A Ta atom occupying a W lattice site in ordered W0.25Mo0.75 in P2/m, no. 10 (1 out of 8) was studied in HSE06, where its density of states within about 0.4 eV of the Fermi level equals 0.426 states/eV per atom.
Within r2SCAN+SOC, Ta7PbW8 in C2/m, no. 12 (pair in the close arrangement) is found to have a density of states within about 0.4 eV of the Fermi level of 0.594 states/eV per atom.
Within LDA, Sb substituting for Se in CuAl2Se4 in P-42m (1 in 16) is found to have a density of states within about 0.4 eV of the Fermi level of 0.430 states/eV per atom.
Ga substituting for Au in TiRhPtAu in I-4m2 (1 in 8) was studied in HISS, where its density of states within about 0.4 eV of the Fermi level equals 0.323 states/eV per atom.
Within LDA, C15 TiCo2 is found to have a density of states within about 0.4 eV of the Fermi level of 1.411 states/eV per atom.
Within PBEsol, PdRhAg in P2/m is found to have a density of states within about 0.4 eV of the Fermi level of 1.268 states/eV per atom.
Within r2SCAN+rVV10, neutral H at an interstitial site in La2O in P4/mmm, no. 123 (calculated in a cell of 24 atoms) is found to have a density of states within about 0.4 eV of the Fermi level of 0.810 states/eV per atom.
B substituting for C (site 2 of 4) in Ta5Nb2C7 in R-3m (14.3% B) was studied in PBEsol, where its density of states within about 0.4 eV of the Fermi level equals 0.324 states/eV per atom.
Co substituting for Sn in NiAs-type SnCu in P63/mmc (1 in 16) was studied in r2SCAN, where its density of states within about 0.4 eV of the Fermi level equals 0.336 states/eV per atom, its spin polarisation near the Fermi level equals -11.41 %, its net spin moment of the cell equals 2.088 μB and its largest spin moment on one atom equals 2.164 μB.
Within r2SCAN, a neutral Ca vacancy in CaLaRh4In2 in P-6m2 (32-atom cell) is found to have a density of states within about 0.4 eV of the Fermi level of 0.723 states/eV per atom.
Within GAM, a Sb atom occupying a Ge lattice site (site 2 of 3) in Nb2W2Ge3Si5 in Pmm2, no. 25 (1 out of 6) is found to have a density of states within about 0.4 eV of the Fermi level of 0.262 states/eV per atom.
Within PBEsol, an Al atom occupying a Zn lattice site in ordered Mg0.5Zn0.5Sc in P4mm, no. 99 (1 out of 8) is found to have a density of states within about 0.4 eV of the Fermi level of 0.960 states/eV per atom.